Simulation summary

When orthorhombic LaPdIn2Si (Imm2) is calculated with MACE-MPA-0 (machine-learned potential), the ΔHf is -0.53 eV atom⁻¹.
We ran HSE06 on orthorhombic Ti3WRu4 (Pmmm) and found that its ΔHf is -0.67 eV atom⁻¹.
We ran r2SCAN on CsAu3Se2 (P-3m1) and found that its ΔHf is -0.54 eV atom⁻¹.
When orthorhombic AuCNS (Pnnm) is calculated with HSE06, the ΔHf is 0.41 eV atom⁻¹.
When trigonal TaZr2S6 (P-3m1) is calculated with r2SCAN+D3(BJ), the ΔHf is -1.64 eV atom⁻¹.
When Sr2ZnAl7 (P-4m2) is calculated with HSE06 (remark: doubtful: it includes the strain energy of another functional's geometry), the ΔHf is -0.26 eV atom⁻¹.
We ran TM on monoclinic ordered WGe0.5Si1.5 (Cm) (remark: doubtful: it includes the strain energy of another functional's geometry) and found that its ΔHf is -0.41 eV atom⁻¹.
We ran PET-OMAD-S (machine-learned potential) on hexagonal Ti2In (P6_3/mmc) and found that its ΔHf is -0.17 eV atom⁻¹.
We ran r2SCAN on rhombohedral ScHfN2 (R-3m) and found that its ΔHf is -2.12 eV atom⁻¹.
When trigonal PdTeSe (P3m1) is calculated with SCAN, the ΔHf is -0.37 eV atom⁻¹.
When cubic ordered Hf0.75Ti0.25C (Pm-3m) is calculated with PET-OMAD-S (machine-learned potential), the ΔHf is -0.95 eV atom⁻¹.
When TaV4CN4 (P3m1) is calculated with HSE06 (remark: doubtful: it includes the strain energy of another functional's geometry), the ΔHf is -1.04 eV atom⁻¹.
When tetragonal TiRuSi (I4mm) is calculated with HSE06 (remark: doubtful: it includes the strain energy of another functional's geometry), the ΔHf is -0.73 eV atom⁻¹.
When monoclinic ScAgSe2 (P2/m) is calculated with LAK (remark: doubtful: it includes the strain energy of another functional's geometry), the ΔHf is -1.22 eV atom⁻¹.
We ran r2SCAN on rhombohedral NaAg2AlCl6 (R3) and found that its ΔHf is -1.37 eV atom⁻¹.
When tetragonal MgSnZn2Te4 (I-4) is calculated with LDA, the ΔHf is -0.33 eV atom⁻¹.
When hexagonal LuCuGe (P6_3/mmc) is calculated with PBEsol, the ΔHf is -0.67 eV atom⁻¹.
We ran RPA@r2SCAN on tetragonal RbAlO2 (I-42d) and found that its ΔHf is -2.86 eV atom⁻¹.
When cubic ScAgCuIn (F-43m) is calculated with SG4, the ΔHf is -0.32 eV atom⁻¹.
When hexagonal Hf4ZnN2S (P-6m2) is calculated with vdW-DF2 (remark: doubtful: it includes the strain energy of another functional's geometry), the ΔHf is -1.23 eV atom⁻¹.
We ran MACE-MPA-0+D3(BJ) (machine-learned potential) on rhombohedral ordered Cd0.8Zn0.2Te (R3m) and found that its ΔHf is -0.35 eV atom⁻¹.
We ran PET-MAD-S 1.6 (machine-learned potential) on tetragonal RbAgPo (P4/nmm) and found that its ΔHf is -0.62 eV atom⁻¹.
When monoclinic InGa2P2Bi (Cm) is calculated with PET-OMAD-S (machine-learned potential), the ΔHf is -0.15 eV atom⁻¹.
We ran r2SCAN on rhombohedral K4CdAs2 (R-3m) and found that its ΔHf is -0.55 eV atom⁻¹.
We ran PBEsol on orthorhombic BiInO3 (Pmc2_1) and found that its ΔHf is -1.38 eV atom⁻¹.
When BaMg2Cu (R3m) is calculated with HSE06 (remark: doubtful: it includes the strain energy of another functional's geometry), the ΔHf is -0.02 eV atom⁻¹.
When orthorhombic ZrRuPtZn (Pmmm) is calculated with SG4, the ΔHf is -0.65 eV atom⁻¹.
When Au4In7Pd (P-43m) is calculated with rSCAN, the ΔHf is -0.25 eV atom⁻¹.
We ran MACE-MPA-0 (machine-learned potential) on rhombohedral MnHgSe2 (R-3m) and found that its ΔHf is -0.37 eV atom⁻¹.
We ran PBEsol+D3 on tetragonal ZnSnSb2 (I-42d) (remark: doubtful: it includes the strain energy of another functional's geometry) and found that its ΔHf is 0.00 eV atom⁻¹.
When CoMo3 (Immm) is calculated with PBEsol, the ΔHf is 0.18 eV atom⁻¹.
When monoclinic GePbSi2C3Sn (Cm) is calculated with PBEsol+D3(BJ) (remark: doubtful: it includes the strain energy of another functional's geometry), the ΔHf is 0.60 eV atom⁻¹.